Simulation summary

formula, symmetry, system, method, remark, result
rhombohedral Cu3Ni, No. 166, -, PBE, -, average volume per atom 12 A^3/atom
K5NaSe3, P-62m, -, PBEsol, without LO-TO splitting, maximum zone-center phonon frequency (no LO-TO splitting) 241 cm⁻¹
LiH, Fm-3m, -, PBEsol, -, calculated band gap 2.7 eV
monoclinic Ni6Pt, No. 12, (010)-layered antiferromagnetic order, LDA, -, density 12.02 g cm⁻³; mean NN distance 2.415 Å
cobalt chloride, -, "ultrathin sheet, +1.5% uniaxial strain along the shortest lattice vector", PW91, -, net magnetization 1.0 μ_B/atom
trigonal AgOTeY, No. 156, -, HSEsol, -, calculated band gap 0.0 eV
rhombohedral Bi2Sb2SeTe5, No. 160, -, r²SCAN+D3(BJ), doubtful: it includes the strain energy of another functional's geometry, ΔE_f -0.2 eV/atom
rhombohedral MnS3Sn, No. 146, -, MACE-MPA-0 (machine-learned potential), -, average volume per atom 22 A^3/atom